Simulation summary

cubic NiAl in Pm-3m, I at a vacancy trap on the Ni sublattice, I next to 8 Al and 6 Ni / r²SCAN (remark: not checked against measurements; the lowest interstitial has a host atom off its site, which may take a high barrier to reach; the small cell strains the interstitial, raising its energy) / interstitial I–vacancy binding energy without zero-point correction (positive = attractive): 4.25 eV / ZPE-corrected binding energy of interstitial iodine to the vacancy (positive for attraction): 4.25 eV
otherwise H-covered Ge(001)-2×1, reaction GeH3SiH3(g) → GeH2SiH3* + H* (dissociative adsorption) at the two atoms of one dimer (bare Ge and bare Ge), 2.56 nm² cell / transition-state theory on rev-vdW-DF2//r2SCAN+rVV10 (remark: r2SCAN+rVV10 missed its lab check on barriers) / log10 of the gas-surface reaction rate in s⁻¹ per free site at a reactant gas pressure of 1 Torr and 300 °C: 0.1 / log10 of the gas-surface reaction rate in s⁻¹ per free site at a reactant gas pressure of 1 Torr and 400 °C: 0.3 / log10 of the gas-surface reaction rate in s⁻¹ per free site at a reactant gas pressure of 1 Torr and 500 °C: 0.4 / log10(k/s⁻¹) from the adsorbed state at 300 °C: 7.4 / log10(k/s⁻¹) from the adsorbed state at 400 °C: 8.1 / log10(k/s⁻¹) from the adsorbed state at 500 °C: 8.7
clean GaP(110), etch step (*P)2(*PH)GaBr → the surface without it + GaBr(g) (GaBr leaving; once the site has reacted with 1 HBr), 1.25 nm² cell / r2SCAN+rVV10 / zero-point energy correction to the reaction energy, products separated: -0.07 eV
near-interfacial La atom occupying one Si site in a stack of SiO2 on the polar planes of 4H-SiC, 0.9 Å into the 4H-SiC from interface 2, the C face, (000-1), of 4H-SiC against SiO2, at a site bonded to 4 C / HSE06 (remark: one site in one model) / net spin moment, q = -2: 1 μB / La–C bond length, the shortest bond of the La atom, in charge state -2: 2.280 Å / IAO atomic charge of La for the defect in charge state -2: 0.74 e / max. Hirshfeld spin per atom (C, q = -2): 0.44 μB
RuCp2 adsorbed on hydroxylated α-Al2O3(0001), with 5.1 terminal OH and 5.1 bridging OH per nm², coverage 0.73 per nm², intact / RPBE-D3//r2SCAN+rVV10 (remark: not checked against measurements; a bond of the surface opens) / Ead (negative values indicate attraction to the surface): -0.94 eV
non-crystalline In-Zn oxide of metal composition In:Zn = 1:1, In atom (bonded to 5 O; 3.03 Å from the defect) at an O vacancy holding two H (charge +2; as one H on metal and a hydroxyl; the missing O was bonded to 3 In; nearest metals In at 1.9 Å, In at 2.3 Å, In at 2.7 Å, Zn at 3.3 Å and Zn at 3.4 Å) / r²SCAN (remark: not checked against measurements; a learned potential made the glass; includes a lasting rearrangement of the glass; without the cell's charged background, about 0.2 eV higher per unit of positive charge; with the core hole its sign may differ) / initial-state In 1s core-level binding energy shift relative to the In average in the defect-free film: 0.36 eV / In 1s binding energy shift in the initial-state approximation, relative to the same atom without the defect: 0.05 eV
Ba-substituted polar orthorhombic HfO2 with Ba on 6.25% of cation sites and 3.12% of the O sites vacant to compensate it, (111) film at +2% biaxial strain, one quasi-random Hf30Ba2O62 cell / r2SCAN+rVV10 (remark: not checked against measurements) / theoretical bandgap energy (counting any defect levels): 4.44 eV
structural model 3 of SiO2 on (001)-oriented Si, Si atom (bonded to 1 H at 1.48 Å and 3 Si at 2.32 to 2.33 Å; bonded to the added H; 2.1 Å into the Si from the interface) at a Si vacancy with added 2 H (charge -1; spin moment 1 μB; 3.4 Å into the Si from the interface) in a stack / r2SCAN ΔSCF on HSE06 geometries (remark: atoms' shifts narrowly missed their lab check; one small model of the interface; the mean of any spin-split line; the frozen core made Si's shifts 12% too large in test molecules) / Si 2p CLS vs. the average BE inside defect-free Si: -0.52 eV
non-crystalline In-Zn oxide of metal composition In:Zn = 5:1, Zn atom (bonded to 4 O; 3.98 Å from the defect) at an O vacancy holding one H (charge +1; as H on metal; the missing O was bonded to 2 In and 1 Zn; nearest metals Zn at 1.9 Å, In at 2.2 Å, In at 2.6 Å, Zn at 2.7 Å and In at 3.3 Å) / r²SCAN (remark: not checked against measurements; a learned potential made the glass; includes a lasting rearrangement of the glass; without the cell's charged background, about 0.2 eV higher per unit of positive charge; with the core hole its sign may differ) / initial-state Zn 1s core-level binding energy shift relative to the Zn average in the defect-free film: 0.22 eV / Zn 1s binding energy shift in the initial-state approximation, relative to the same atom without the defect: 0.03 eV
α-cristobalite SiO2(101) with 4.9 single silanols per nm², band of the antisymmetric Hf-N stretch of N bonded to two C and Hf (mixed with the rock of CH3 bonded to N; symmetric N-C stretch of CH3 bonded to N; one mode per cell) at the reacting site after the step La-O-H* + Hf(NMe2)4 → La-O-Hf(NMe2)3* + HNMe2 (earlier: LaCp3 binds at O-H and loses Cp as CpH, then H2O replaces the grafted group's Cp with OH, releasing CpH (twice)), 1.6 nm² cell / rev-vdW-DF2 (remark: such values missed their lab check in r2SCAN+rVV10; other bonds also changed, which the equation doesn't show; the product may have lower forms) / ω_harm: 527 cm⁻¹
amorphous In-Ga-Zn oxide (In:Ga:Zn = 1:3:6), Zn atom (neighbours O at 1.88, 1.90 and 1.93 Å; nearest metal Zn at 2.84 Å; 2.27 Å from the defect) at an O vacancy (charge +2; the missing O was bonded to 1 Ga and 2 Zn; nearest metals Zn at 2.3 Å, Zn at 2.4 Å, Zn at 2.9 Å, Ga at 3.0 Å and Ga at 3.1 Å) / HSE06 on r2SCAN geometries (remark: such values missed their lab check; a learned potential made the glass; includes a lasting rearrangement of the glass) / ⁶⁷Zn quadrupole coupling C_Q (eQV_zz/h): 47.9 MHz / electric-field-gradient (EFG) asymmetry η: 0.40
Mg_5/m-HfO2(-111) with 2.3 terminal OH/nm² and 2.3 bridging OH/nm², unreacted with the surface / PBEsol (remark: the same calculation in r2SCAN+rVV10 missed its lab check) / heaped or upright minus flat-lying energy difference: 0.00 eV
a-In2O3, In atom (bonded to 6 O; 3.75 Å from the defect) at an O vacancy holding two H (charge +2; as one H on metal and a hydroxyl; the missing O was bonded to 4 In; nearest metals In at 2.1 Å, In at 2.1 Å, In at 2.4 Å, In at 2.6 Å and In at 3.5 Å) / HSE06 on r2SCAN geometries (remark: such values missed their lab check, which had only other elements; a learned potential made the glass) / nuclear quadrupole interaction constant C_Q(¹¹⁵In): -331 MHz
CH3C/Rh(100), 1.16 nm² cell / r2SCAN+rVV10//rev-vdW-DF2 / E_f per adsorbate at 0.9 nm⁻² (average, referenced to CH4(g) and H2(g)): 0.79 eV / E_f per adsorbate at 3.4 nm⁻² (average, referenced to CH4(g) and H2(g)): 0.82 eV / E_f per adsorbate at 5.2 nm⁻² (average, referenced to CH4(g) and H2(g)): 0.87 eV / E_f per adsorbate at 6.9 nm⁻² (average, referenced to CH4(g) and H2(g)): 0.93 eV / E_f per adsorbate at 7.7 nm⁻² (average, referenced to CH4(g) and H2(g)): 1.10 eV / E_f per adsorbate at 8.6 nm⁻² (average, referenced to CH4(g) and H2(g)): 1.26 eV
Ru(0001) (clean surface), C atom (bonded to 3 H and C; C-C 1.51 Å) of intact adsorbed (3-aminopropyl)triethoxysilane, coverage 0.63 per nm² / r2SCAN ΔSCF on r2SCAN+rVV10 geometries (remark: not checked against measurements; a charge-transfer final state, so the main line may lie higher) / core-level C 1s binding-energy shift (relative to C bonded to 3 H and C in gaseous APTES, after adding the adsorbate-free surface's work function): 1.39 eV / final-state (screening) part of the C 1s shift (relative to C bonded to 3 H and C in gaseous APTES, after adding the adsorbate-free surface's work function): -0.96 eV
a-InGaZnO (In:Ga:Zn = 1:4:1), O atom (neighbours Ga at 1.91 Å (which has 4 O), Ga at 1.92 Å (5 O), Ga at 2.02 Å (5 O), Zn at 2.04 Å (3 O); 2.34 Å from the defect) at an O vacancy holding two H (charge 0; as two H on metals; the missing O was bonded to 1 In, 1 Ga and 2 Zn; nearest metals Zn at 1.9 Å, Zn at 2.0 Å, In at 2.2 Å, Ga at 2.3 Å and Ga at 3.6 Å) / HSE06 on r2SCAN geometries (remark: such values missed their lab check; a learned potential made the glass; includes a lasting rearrangement of the glass) / electric quadrupole coupling constant C_Q of the O-17 nucleus: 1.20 MHz / electric-field-gradient (EFG) asymmetry η: 0.40